First-principles data

formula; case; method; remark; average distance from Ti to its bonded neighbors [angstrom]; Ti effective coordination number; average distance from Be to its bonded neighbors [angstrom]; Be effective coordination number; average distance from Sb to its bonded neighbors [angstrom]; Sb effective coordination number
α-PbO₂-type (TiO₂)_16 cell with Be occupying 1 and Sb occupying 2 of the Ti positions; most stable arrangement identified, P1 cell fully relaxed at 0 GPa; r2SCAN+rVV10; "not checked against measurements; the α-PbO2-type cell is partly reconstructed; the α-PbO2-type cell's phonons weren't tested"; 1.934; 5.4; 1.654; 3.8; 1.982; 6